First-principles data

clean MgO(100) surface, surface Mg atom (bonded to 5 O, and to O of the adsorbate; 0.1 Å above the adsorbate-free surface's top heavy atom) beside intact adsorbed MeOH, surface coverage 0.71 nm⁻²; r²SCAN ΔSCF on r²SCAN+rVV10 geometries (remark: its calibration, in a metal, may not carry over); binding energy E_b of the magnesium 2p3/2 level with respect to the vacuum level of the surface without adsorbates (calibrated to one measured line) 53.73 eV
α-cristobalite SiO2(101) surface with 4.9 single silanol groups per nm², Mg atom (bonded to 7 C, and to O of the surface) of intact adsorbed MgCp2, surface coverage 0.61 nm⁻²; r²SCAN ΔSCF on r²SCAN+rVV10 geometries (remark: its lab check passed, but had no case like this; partly dissociated, with a bond stretched by over 18%; its calibration, in a metal, may not carry over); binding energy E_b of the magnesium 2p3/2 level with respect to the vacuum level of the surface without adsorbates (calibrated to one measured line) 56.40 eV